DFT results

## Ga substituting for Hf near the a-HfO$_2$/a-InGaZn$_4$O$_7$ interface, a-HfO$_2$ side, 0.4 Å from interface 2, site with 7 O nearest neighbors
TASK results
remark: one site in one model; shallow levels aren't counted
stable charge state at the VBM of amorphous InGaZn$_4$O$_7$: 1 e
equilibrium defect charge in the n-type limit, E$_F$ = E$_C$ of amorphous InGaZn$_4$O$_7$: -1 e